First-principles data

Compound & Case & Method & Remark & C_Q(¹⁷O) [MHz] \\
\hline
InGaZnO₄ (amorphous, quench rate = 3 K/ps) & O atom (bonded to 2 In and 2 Ga at 1.88 to 2.42 Å), sample 4, generated by quenching, no defect introduced & HSE06 on r2SCAN geometries & such values missed their lab check; a learned potential made the glass; the sign means little, as η is near 1 & 3.87 \\